## Sc3SiC (Pm-3m), wavelength: 365, thickness: 10
r2SCAN meta-GGA results
absolute reflectance anisotropy between polarizations at 365 nm: 0 points